{"formula": "Nb6V", "sg": "C2/m", "xc": "r2SCAN meta-GGA", "density of electronic states g(E) within roughly 0.2 eV on either side of the Fermi level [states/eV per atom]": 1.503}
{"formula": "Pt2Ni3Pb4", "sg": "P3m1", "xc": "mBEEF", "density of electronic states g(E) within roughly 0.2 eV on either side of the Fermi level [states/eV per atom]": 0.503}
{"formula": "Ca2Ni3", "sg": "P-3m1, trigonal", "case": "on the lattice of Sr2Ni3", "xc": "MS-B86bl", "density of electronic states g(E) within roughly 0.2 eV on either side of the Fermi level [states/eV per atom]": 0.902}
{"formula": "MnCu5P", "sg": "P4/mmm, tetragonal", "xc": "DFT (PBEsol)", "density of electronic states g(E) within roughly 0.2 eV on either side of the Fermi level [states/eV per atom]": 0.478, "spin polarization around the Fermi energy [%]": -23.09, "maximum local spin moment [μB]": 3.739, "MCA energy (positive for easy-axis anisotropy) [meV atom⁻¹]": -0.013, "K_u [MJ/m³]": -0.170, "orbital contribution to the magnetic moment of the most magnetic element [μB]": 0.007}
{"formula": "Hf3Ge2", "sg": "P4/mbm, tetragonal", "xc": "HSE03", "density of electronic states g(E) within roughly 0.2 eV on either side of the Fermi level [states/eV per atom]": 0.535}
{"formula": "Ti5Si", "sg": "R32", "case": "at 5 GPa", "xc": "AM05", "density of electronic states g(E) within roughly 0.2 eV on either side of the Fermi level [states/eV per atom]": 0.938}
{"formula": "SrLaPt2P2", "sg": "P-3m1, trigonal", "case": "+2% biaxial strain in the (0001) plane", "xc": "rSCAN", "density of electronic states g(E) within roughly 0.2 eV on either side of the Fermi level [states/eV per atom]": 0.210}
{"formula": "Hf3TaSn2", "sg": "P-3m1, trigonal", "xc": "WC", "density of electronic states g(E) within roughly 0.2 eV on either side of the Fermi level [states/eV per atom]": 0.519}
{"formula": "V2Pd3Zn", "sg": "P4/mmm, tetragonal", "xc": "r2SCAN meta-GGA", "density of electronic states g(E) within roughly 0.2 eV on either side of the Fermi level [states/eV per atom]": 0.716}
{"formula": "Zr3GaN", "sg": "Cmcm, orthorhombic", "case": "+1% uniaxial strain along [001]", "xc": "DFT (PBEsol)", "density of electronic states g(E) within roughly 0.2 eV on either side of the Fermi level [states/eV per atom]": 0.603, "strain energy [meV atom⁻¹]": 1.181, "stress along the uniaxial loading direction (positive for tension) [GPa]": 2.273}
{"formula": "PbHg4S3Se2", "sg": "I4mm, tetragonal", "xc": "DFT (PBEsol)", "density of electronic states g(E) within roughly 0.2 eV on either side of the Fermi level [states/eV per atom]": 0.357}
{"formula": "RuO2", "sg": "P4_2/mnm, tetragonal", "xc": "vdW-DF", "density of electronic states g(E) within roughly 0.2 eV on either side of the Fermi level [states/eV per atom]": 0.560}
{"formula": "CaFeNiSi2", "sg": "I-4m2, tetragonal", "xc": "r²SCAN-L", "remark": "doubtful: the average over energy may be far from the value at the Fermi level itself, and can even change the other way", "density of electronic states g(E) within roughly 0.2 eV on either side of the Fermi level [states/eV per atom]": 0.453}
{"formula": "NbC", "sg": "P-6m2", "case": "+0.8% uniaxial strain along [0001]", "xc": "BEEF-vdW", "density of electronic states g(E) within roughly 0.2 eV on either side of the Fermi level [states/eV per atom]": 0.854, "average v_F [10⁵ m/s]": 3.521, "strain energy [meV atom⁻¹]": 1.337, "stress along the uniaxial loading direction (positive for tension) [GPa]": 4.862}
{"formula": "MoPd", "sg": "Pmma, orthorhombic", "case": "+4.5% biaxial strain in the (100) plane, other dimensions held", "xc": "DFT (PBEsol)", "density of electronic states g(E) within roughly 0.2 eV on either side of the Fermi level [states/eV per atom]": 0.901, "average v_F [10⁵ m/s]": 3.273, "strain energy [meV atom⁻¹]": 94.35, "average in-plane normal stress (+ tensile, − compressive) [GPa]": 20.14}
{"formula": "Ca2N2Br", "sg": "C2/c, monoclinic", "case": "on the lattice of Ca2N2I", "xc": "BLYP", "density of electronic states g(E) within roughly 0.2 eV on either side of the Fermi level [states/eV per atom]": 0.417}
{"formula": "Sc2CoAl", "sg": "P4/mmm, tetragonal", "xc": "HSE06 hybrid DFT", "density of electronic states g(E) within roughly 0.2 eV on either side of the Fermi level [states/eV per atom]": 0.348, "spin polarization around the Fermi energy [%]": -4.03, "maximum local spin moment [μB]": 1.678}
{"formula": "NbNi3", "sg": "Pmmn", "case": "-3% uniaxial strain along [100]", "xc": "HSE06 hybrid DFT", "density of electronic states g(E) within roughly 0.2 eV on either side of the Fermi level [states/eV per atom]": 0.393, "strain energy [meV atom⁻¹]": 10.93, "stress along the uniaxial loading direction (positive for tension) [GPa]": -9.498}
{"formula": "ReB3", "sg": "R-3m, rhombohedral", "case": "+1.5% biaxial strain in the (0001) plane", "xc": "SCAN", "density of electronic states g(E) within roughly 0.2 eV on either side of the Fermi level [states/eV per atom]": 0.326}
{"formula": "NiAg2CuO4", "sg": "P2/m", "case": "+1% biaxial strain in the (001) plane, other dimensions held", "xc": "DFT (PBEsol)", "density of electronic states g(E) within roughly 0.2 eV on either side of the Fermi level [states/eV per atom]": 0.552, "spin polarization around the Fermi energy [%]": -19.97, "maximum local spin moment [μB]": 0.451}
{"formula": "Pb3NiN2O", "sg": "P4/mmm, tetragonal", "xc": "revTPSS", "density of electronic states g(E) within roughly 0.2 eV on either side of the Fermi level [states/eV per atom]": 0.483, "spin polarization around the Fermi energy [%]": -28.41, "maximum local spin moment [μB]": 0.515}
{"formula": "MnFe2MgN", "sg": "P4/mmm, tetragonal", "case": "+2% biaxial strain in the (001) plane, other dimensions held", "xc": "WC", "density of electronic states g(E) within roughly 0.2 eV on either side of the Fermi level [states/eV per atom]": 0.814, "spin polarization around the Fermi energy [%]": -37.27, "maximum local spin moment [μB]": 1.583}
{"formula": "Rh5MgAl4", "sg": "P4/mmm, tetragonal", "xc": "HSE12s", "density of electronic states g(E) within roughly 0.2 eV on either side of the Fermi level [states/eV per atom]": 0.135}
{"formula": "LaZnAl", "sg": "P6_3mc, hexagonal", "case": "+1.12% shear strain between [11-20] and [1-100]", "xc": "r2SCAN meta-GGA", "remark": "doubtful: the average over energy may be far from the value at the Fermi level itself, and can even change the other way", "density of electronic states g(E) within roughly 0.2 eV on either side of the Fermi level [states/eV per atom]": 0.146}